Simulation summary

Calculations on the etch step (*O)2(*S)SiF + HF(g) + HF(g) → (*O)2SiF2 + *SH + HF(g) (HF breaking the Si-S back bond, with a second HF as the proton's relay; S in place of one of the site's O neighbours) on OH-terminated SiO₂(101) (α-cristobalite, single silanols, 4.9 OH nm⁻²) (1.63 nm² surface cell) with HSE06-D3(BJ)//r²SCAN+rVV10 (remark: not checked against measurements) yield a co-adsorption energy of both molecules before reaction (negative if bound) of -1.08 eV, a reaction energy (from the separated reactants to the separated products) of 0.00 eV, a reaction energy (from the separated reactants to the adsorbed products, before desorption) of -0.22 eV and a desorption energy of the gaseous product of 0.23 eV.